Calculations on LiBiF₆ (R3̄, rhombohedral) with DFT-PBEsol yield a static dielectric constant κ of 6.1. Calculations on ordered Ga₀.₅Al₀.₅P (Cm, monoclinic) ((001) biaxial strain, ε = -0.8%) with DFT-PBEsol yield a static dielectric constant κ of 11.5. With DFT-PBEsol, we obtain for YInN₂ (R3̄m, rhombohedral) (P = 3 GPa) a static dielectric constant κ of 33.9. Calculations on rhombohedral WS₂ (P = 4.5 GPa) with PBE+D3(BJ) yield a static dielectric constant κ of 13.0. Calculations on rock salt CsCl (Fm3̄m, cubic) with PBE+D3(BJ) yield a static dielectric constant κ of 5.8. When CsCl (Pm-3m) is measured, the static permittivity is 7.2 (infrared reflectivity oscillator fit). Calculations on LaYO₃ (P3m1, trigonal) (+3% equibiaxial strain in (0001), other strain components zero) with DFT-PBEsol yield a static dielectric constant κ of 29.1. Experiment gives LaYO3 (Pnma) a static permittivity of 29 (film, La2O3 and Y2O3 combined 1:1). With r2SCAN+D3(BJ)-ATM, we obtain for ordered In₀.₂₅Ga₀.₂₅Al₀.₅N (I4̄, tetragonal) (under uniaxial strain of +1.2% in the [100] direction) a static dielectric constant κ of 9.5. Calculations on ordered W₀.₅Mo₀.₅SeTe (P6̄m2, hexagonal) ((0001) biaxial strain, ε = -2.25%) with PBE+D3(BJ) (remark: doubtful) yield a static dielectric constant κ of 18.1. Calculations on TiSiO4 (F-43m) (at 3 GPa) with DFT-PBEsol yield a static dielectric constant κ of 4.8. As measured, Ti0.5Si0.5O2 (alloy) has a static permittivity of 23 (sol-gel film calcined at 600 C, 0.5 kHz to 13 MHz, approximate). With DFT-PBE, we obtain for wurtzite MgS (P6₃mc, hexagonal) a static dielectric constant κ of 6.8. Experiment gives MgS (rock salt, Fm-3m) a static permittivity of 11. Calculations on BaH₂ (Pnma, orthorhombic) with DFT-PBEsol yield a static dielectric constant κ of 10.5. Calculations on TiGeO₄ (Cmmm, orthorhombic) ((010) biaxial strain, ε = +0.5%) with DFT-PBEsol (remark: doubtful) yield a static dielectric constant κ of 103.9. Calculations on stishovite (SiO₂) with DFT (LDA) yield a static dielectric constant κ of 10.1. Experimentally, SiO2 (amorphous, fused quartz) has a static permittivity of 3.78 (at 1 kHz). With PBE+D3(BJ), we obtain for ordered WSe₀.₅Te₁.₅ (P3m1, trigonal) (remark: doubtful) a static dielectric constant κ of 16.8. With DFT-PBEsol, we obtain for pyrite-type PtP2 (Pa-3) (+3% biaxial strain in the (001) plane, other dimensions held) a static dielectric constant κ of 24.3. With DFT-PBE, we obtain for hexagonal GaP (under uniaxial strain of +2.4% in the [112̄0] direction) (remark: doubtful) a static dielectric constant κ of 12.7. In the lab, GaP (zincblende, F-43m) shows a static permittivity of 10.8 (single crystal, 6e+16 carriers per cm³, 80 K).